Calculated properties

| compound | space group | case | method | compressive Cauchy stress at a compressive strain of 0.8% [GPa] | compressive Cauchy stress at a compressive strain of 2% [GPa] | compressive Cauchy stress at a compressive strain of 4% [GPa] | compressive Cauchy stress at a compressive strain of 6% [GPa] | compressive Cauchy stress at a compressive strain of 8% [GPa] | compressive Cauchy stress at a compressive strain of 10% [GPa] |
|---|---|---|---|---|---|---|---|---|---|
| CSi | P6_3mc, #186 | 4H, uniaxial compressive stress along [2-1-10] | RPBE | 3.69 | 9.53 | 20.0 | 31.7 | 44.4 | 59.0 |